compound & system & functional & remark & result \\
\hline
Y$_2$O$_3$ (amorphous) & one Ar atom, transition state with closest guest–host pair Ar···O at 2.68 Å, in one cell's bottleneck centred 1.69 Å from the nearest atom of the glass without the guest & r2SCAN+rVV10 & a learned potential made the glass; bonds of the glass change; what the saddle joins is unconfirmed; a lower path may be missing; the top is approximate, as no saddle converged & Bader topological charge of Ar -0.07 e; maximum host-atom displacement 1.33 Å; glass strain energy 2.42 eV; host distortion energy retained after the gas is removed 0.56 eV \\
Si$_{52}$N$_{56}$H$_{16}$ model of Si-rich a-SiN:H with 13% hydrogen content & one Ar atom, at one cell's bottleneck, in a ring of 6 Si and 4 N atoms, centred 1.83 Å from the nearest atom of the undisturbed glass, closest contact Ar to N 2.42 Å, at the transition state & r2SCAN+rVV10 & the glass is a bond-switching model & Bader topological charge of Ar -0.11 e; maximum host-atom displacement 0.62 Å; glass strain energy 1.42 eV \\